DFT results

formula & case & theory & remark & residual outward E$_k$ of escaped H (est., E$_{recoil}$ = 3.861 eV) [eV] & residual outward E$_k$ of escaped H (est., E$_{recoil}$ = 4.032 eV) [eV] & residual outward E$_k$ of escaped H (est., E$_{recoil}$ = 4.368 eV) [eV] & residual outward E$_k$ of escaped H (est., E$_{recoil}$ = 5.127 eV) [eV] \\
\hline
initially bare Si(100), with buckled dimers (p(2×2)), then modified (added HCl: 6.8 per nm²) & recoil ejection of H from the surface, kick along the outward normal to the H atom, which has 1 H-Si bond to the surface and lies 1.87 Å below the highest atom, 1.18 nm² cell at 0 K & r²SCAN molecular dynamics & not checked against measurements & 0.09 & 0.33 & 0.75 & 1.58 \\